With r²SCAN+rVV10, we obtain for a top Al atom (originally bonded to 3 O and 3 F) carrying 3 H (the surface has 3 F fewer) on fluorinated α-Al2O3(0001) with 15.3 F/nm² (surface unit cell of 1.37 nm²) a Bader net atomic charge (NAC) of Al of 2.49 e, a sum of the Bader charges of the ligands of -2.36 e, a displacement of the Al atom away from the surface of 0.02 Å, a shortest bond distance from the Al atom to the surface of 1.95 Å and a CN of Al to the surface (remaining bonds, excluding ligands) of 3.